Calculated properties

1. Ta₂HfC₃ (10-10) surface (No. 164), 8.3 Å film: PBEsol specific surface energy 4.07 J/m^2
2. Hg2SeTe (R3m), Ag substituting for Hg (next to 3 Se and 1 Te), 1 in 14: r²SCAN (remark: doubtful) substitution energy 0.49 eV
3. Ti8C5 (R-3m), neutral C vacancy (site 1 of 3), 26-atom cell: PBEsol DOS near EF (about ±0.4 eV) 0.614 states/eV per atom
4. Nb₂TaC₃ (No. 71): PBE formation energy from the elements -0.65 eV/atom
5. LaYPt4Si4 (Cmmm), neutral Pt vacancy (site 1 of 2), 30-atom cell, from the pure elements: PBE (remark: doubtful: it includes the strain energy of another functional's geometry) ΔEf 2.89 eV
6. NiZn, (110) film, about 8 Å thick: MS2 DOS near EF (about ±0.2 eV) 0.470 states/eV per atom
7. ilmenite-type magnesium metastannate (0001) surface (No. 148), 9.4 Å film: LDA E_vac − E_VBM 6.17 eV
8. SnCu₂Au (No. 63): PBEsol average volume per atom 15.5 Å3/atom